r2SCAN gives a CoN(100) slab (P4₂/mnm) a specific surface energy of 1.28 J/m².
r2SCAN gives CaCu₂SnSe₄ (I4̄) a bulk modulus K of 53 GPa.
r²SCAN+rVV10 predicts that cubic BaSnO₃ (Pm3̄m) has a net spin moment of 0.00 Bohr magnetons per atom.
r2SCAN predicts that ThAgAsO (P4/nmm) (elements: metals) has a minimum swap energy ΔE_swap over pairs of unlike atoms of 3.43 eV.